Pca2_1 HfO2 (110) slab in vacuum (8 cation layers), polar c direction, relaxed lateral lattice parameters, as-cut area basis, both faces bare / r2SCAN+rVV10 (remark: not checked against measurements) / d_1,2 (cation layers numbered from the surface, mean of both surfaces) 1.284 Å / d_2,3 (cation layers numbered from the surface, mean of both surfaces) 2.212 Å / d_3,4 (cation layers numbered from the surface, mean of both surfaces) 1.476 Å / d_4,5 (cation layers numbered from the surface, mean of both surfaces) 2.115 Å
a free-standing (111) film of 5 cation layers cut from polar orthorhombic (Pca21) Hf0.5Zr0.5O2, polar axis c, Hf and Zr in alternate planes, with 4 H2O taken up on each face and 1 × (H⁺ taken off on the positive face and H⁺ added on the negative face) per 45 Å² cell / r2SCAN+rVV10 (remark: not checked against measurements) / out-of-plane distance between metal-ion layers 1 and 2, numbered from the positively poled face 2.933 Å / out-of-plane distance between metal-ion layers 2 and 3, numbered from the positively poled face 2.940 Å / out-of-plane distance between metal-ion layers 3 and 4, numbered from the positively poled face 2.945 Å / out-of-plane distance between metal-ion layers 4 and 5, numbered from the positively poled face 2.939 Å
Pca2_1 ZrO2 (010) slab in vacuum (6 cation layers), P ∥ c, 1 H2O(ads) per face, 27 Å² cell / r2SCAN+rVV10 (remark: not checked against measurements) / d_1,2 (cation layers numbered from the surface, mean of both surfaces) 2.319 Å / d_2,3 (cation layers numbered from the surface, mean of both surfaces) 2.710 Å / d_3,4 (cation layers numbered from the surface, mean of both surfaces) 2.342 Å